{"compound": "chalcopyrite CdGeP2", "method": "DFT (LDA)", "enthalpy of formation [eV atom⁻¹]": -0.09, "experiment": "formation enthalpy = -97.2 kJ/mol, or -0.252 eV/atom"}
{"compound": "NbTi2CN2", "space_group": "I4mm", "method": "PBE+rVV10L", "remark": "doubtful: it includes the strain energy of another functional's geometry", "enthalpy of formation [eV atom⁻¹]": -1.35}
{"compound": "zinc-blende ZnS", "space_group": "F-43m", "system": "under biaxial strain of +2% in the (001) plane", "method": "DFT-PBEsol", "strain energy Es [meV atom⁻¹]": 4.061, "mean biaxial stress (tension positive) [GPa]": 1.753}
{"compound": "InScN2", "space_group": "P3m1", "method": "DFT-PBEsol", "lowest optical phonon frequency at Γ (imaginary shown as negative) [cm^-1]": 77.95}